Cd2SeTe (P3m1), (11-20) surface, 6.8 Å film / PBE+D3 / ionization energy 5.62 eV
ZrTiO4 (Pmc21), (110) surface, 7.2 Å film / RPBE / ionization energy 7.30 eV